rev-vdW-DF2 gives adsorbed PH on Cu(111) a nearest surface Cu distance from adsorbate P of 2.20 Å and an intramolecular P–H bond length of the adsorbed species of 1.43 Å.